Simulation summary

According to r2SCAN + T-matrix and Boltzmann transport, interstitial Fe in diamond cubic Si (Fd-3m) (neutral, 2 unpaired electrons, 1e20 defects/cm³, 300 K, relaxation-time approximation) (remark: this method missed its lab check; leaves out scattering by the defect's spin or reorientation) has a phonon frequency f_50 at 50% of the accumulated κ_ph of 1.7 THz and a phonon mean free path at 50% cumulative thermal conductivity of 1300 nm. At the PBEsol (partly with r2SCAN force constants) + T-matrix and Boltzmann transport level, the In_{Mg} defect in MgO (defect charge +1, conc. 1E20 cm-3, temp. 300 K, relaxation-time approx., w/o free-carrier scattering) (remark: the same calculation in r2SCAN missed its lab check on dopants that give free carriers; the defect's scattering is probably a little low) shows a phonon frequency f_50 at 50% of the accumulated κ_ph of 6.7 THz and a phonon mean free path at 50% cumulative thermal conductivity of 22 nm. According to r2SCAN + T-matrix and Boltzmann transport, the Mo_{Si} defect in zinc-blende SiC (defect charge +2, conc. 1E20 cm-3, temp. 300 K, relaxation-time approx., w/o free-carrier scattering) (remark: this method missed its lab check on dopants that give free carriers; the defect's scattering is probably a little low; may not be converged in the phonon mesh) has a phonon frequency f_50 at 50% of the accumulated κ_ph of 1.9 THz and a phonon mean free path at 50% cumulative thermal conductivity of 2500 nm. According to r2SCAN + T-matrix and Boltzmann transport, the Sc_{C} defect in diamond (C) (defect charge -1, conc. 1E20 cm-3, temp. 300 K, relaxation-time approx., w/o free-carrier scattering) (remark: this method missed its lab check on dopants that give free carriers; may not be converged in the phonon mesh) has a phonon frequency f_50 at 50% of the accumulated κ_ph of 9.7 THz and a phonon mean free path at 50% cumulative thermal conductivity of 180 nm. According to HSE06 (partly with r2SCAN force constants) + T-matrix and Boltzmann transport, the Si_{Al} defect in α-Al₂O₃ (defect charge -1, conc. 1E20 cm-3, temp. 300 K, relaxation-time approx., w/o free-carrier scattering) (remark: the same calculation in r2SCAN missed its lab check on dopants that give free carriers; the defect's scattering is probably a little low) has a phonon frequency f_50 at 50% of the accumulated κ_ph of 3.9 THz and a phonon mean free path at 50% cumulative thermal conductivity of 48 nm. According to HSE06 (partly with r2SCAN force constants) + T-matrix and Boltzmann transport, Ti on In's site in ZnInGaO4 (R3m) (ordered model, charge +1, no free-carrier scattering, 1e20 defects/cm³, 300 K, relaxation-time approximation) (remark: the same calculation in r2SCAN missed its lab check on dopants that give free carriers; the defect's scattering is probably a little low; the change in the bonds probably reaches beyond the atoms calculated; the real, disordered material conducts heat much less well) has a phonon frequency f_50 at 50% of the accumulated κ_ph of 1.7 THz and a phonon mean free path at 50% cumulative thermal conductivity of 220 nm. At the r2SCAN + T-matrix and Boltzmann transport level, the Fe_{Ge} defect in zinc-blende Ge₀.₅Si₀.₅ (ordered model, q = -1, S = 1/2, without phonon-carrier scattering, n_def = 1×10²⁰ cm⁻³, T = 300 K, within the RTA) (remark: this method missed its lab check on dopants that give free carriers; leaves out scattering by the defect's spin or reorientation; rough, as its electronic state depends on the k-points; the real, disordered material conducts heat much less well) shows a phonon frequency f_50 at 50% of the accumulated κ_ph of 3.1 THz and a phonon mean free path at 50% cumulative thermal conductivity of 53 nm. At the HSE06 (partly with r2SCAN force constants) + T-matrix and Boltzmann transport level, the Sn_{As} defect in AlAs (defect charge -1, conc. 1E20 cm-3, temp. 300 K, relaxation-time approx., w/o free-carrier scattering) (remark: the same calculation in r2SCAN missed its lab check on dopants that give free carriers; the defect's scattering is probably a little low) shows a phonon frequency f_50 at 50% of the accumulated κ_ph of 1.7 THz and a phonon mean free path at 50% cumulative thermal conductivity of 280 nm. At the r2SCAN + T-matrix and Boltzmann transport level, the Nb_{Ga} defect in GaAs (charge state 0, 2 unpaired spins, defect concentration 1e20 cm⁻³, at 300 K in the relaxation time approximation) (remark: this method missed its lab check; leaves out scattering by the defect's spin or reorientation) shows a phonon frequency f_50 at 50% of the accumulated κ_ph of 1.6 THz and a phonon mean free path at 50% cumulative thermal conductivity of 160 nm. According to HSE06 (partly with r2SCAN force constants) + T-matrix and Boltzmann transport, Sn on Al's site in wurtzite AlN (P63mc) (charge +1, no free-carrier scattering, 1e20 defects/cm³, 300 K, relaxation-time approximation) (remark: the same calculation in r2SCAN missed its lab check on dopants that give free carriers; the defect's scattering is probably a little low) has a phonon frequency f_50 at 50% of the accumulated κ_ph of 6.2 THz and a phonon mean free path at 50% cumulative thermal conductivity of 76 nm. At the PBEsol (partly with r2SCAN force constants) + T-matrix and Boltzmann transport level, the Li_{Hf} defect in baddeleyite-type HfO₂ (defect charge -3, conc. 1E20 cm-3, temp. 300 K, relaxation-time approx., w/o free-carrier scattering) (remark: the same calculation in r2SCAN missed its lab check on dopants that give free carriers; the defect's scattering is probably a little low; the host's anharmonic force constants fit less well than usual; rough, as an atom is too loosely held to be harmonic) shows a phonon frequency f_50 at 50% of the accumulated κ_ph of 2.0 THz and a phonon mean free path at 50% cumulative thermal conductivity of 29 nm. According to HSE06 (partly with r2SCAN force constants) + T-matrix and Boltzmann transport, the Cl_{P} defect in InP (defect charge +2, conc. 1E20 cm-3, temp. 300 K, relaxation-time approx., w/o free-carrier scattering) (remark: the same calculation in r2SCAN missed its lab check on dopants that give free carriers; the defect's scattering is probably a little low) has a phonon frequency f_50 at 50% of the accumulated κ_ph of 0.82 THz and a phonon mean free path at 50% cumulative thermal conductivity of 720 nm. According to HSE06 (partly with r2SCAN force constants) + T-matrix and Boltzmann transport, Cr on Ga's site in wurtzite GaN (P63mc) (charge +1, 2 unpaired electrons, no free-carrier scattering, 1e20 defects/cm³, 300 K, relaxation-time approximation) (remark: the same calculation in r2SCAN missed its lab check on dopants that give free carriers; the defect's scattering is probably a little low; leaves out scattering by the defect's spin or reorientation; the change in the bonds probably reaches beyond the atoms calculated; from a small supercell, whose images affect the defect strongly) has a phonon frequency f_50 at 50% of the accumulated κ_ph of 2.7 THz and a phonon mean free path at 50% cumulative thermal conductivity of 610 nm. At the HSE06 (partly with r2SCAN force constants) + T-matrix and Boltzmann transport level, As on Ge's site in diamond-cubic Ge (Fd-3m) (charge +1, no free-carrier scattering, 1e20 defects/cm³, 300 K, relaxation-time approximation) (remark: the same calculation in r2SCAN missed its lab check on dopants that give free carriers) shows a phonon frequency f_50 at 50% of the accumulated κ_ph of 1.5 THz and a phonon mean free path at 50% cumulative thermal conductivity of 460 nm. At the PBEsol (partly with r2SCAN force constants) + T-matrix and Boltzmann transport level, Sn on Ga's site in β-Ga2O3 (C2/m) (octahedral Ga site, charge +1, no free-carrier scattering, 1e20 defects/cm³, 300 K, relaxation-time approximation) (remark: the same calculation in r2SCAN missed its lab check on dopants that give free carriers; the defect's scattering is probably a little low) shows a phonon frequency f_50 at 50% of the accumulated κ_ph of 2.1 THz and a phonon mean free path at 50% cumulative thermal conductivity of 73 nm. According to HSE06 (partly with r2SCAN force constants) + T-matrix and Boltzmann transport, the Cr_{B} defect in zinc-blende BP (charge state 0, 3 unpaired spins, defect concentration 1e20 cm⁻³, at 300 K in the relaxation time approximation) (remark: the same calculation in r2SCAN missed its lab check; leaves out scattering by the defect's spin or reorientation; rough, as its electronic state depends on the k-points; rough, as an atom is too loosely held to be harmonic) has a phonon frequency f_50 at 50% of the accumulated κ_ph of 8.0 THz and a phonon mean free path at 50% cumulative thermal conductivity of 43 nm.